First-principles data

| compound | functional | O-C distance in the transition state (breaking bond) [Å] | magnitude of the transition state's imaginary frequency (rigid slab) [cm-1] | net Bader charge on the adsorbate in the transition state [e] | zero-point correction to the forward barrier [eV] |
|---|---|---|---|---|---|
| CFO(a) → CF(a) + O(a) on the Pt(111) facet | rev-vdW-DF2 | 1.88 | 502 | -0.65 | -0.07 |